[TASK on r2SCAN geometries] GaAlAs2 (P-4m2) with Si on 6.25% of the Ga sites (6.8×10²⁰ cm⁻³), ordered alloy, periodic array of neutral dopants, at the undoped r2SCAN lattice, no spin-orbit coupling (remark: not checked against measurements): Γ-valley energy relative to the conduction band minimum in the undoped host = 0.160 eV, doping-induced change in the conduction valley offset E_Γ − E_c = 0.010 eV, energy of the conduction-band valley on the Γ→M line at 0.94 of its length relative to the CB minimum, undoped host = 0.352 eV, Δ(E_valley − E_CBM) on doping for the conduction valley at fraction 0.94 from Γ toward M = 0.018 eV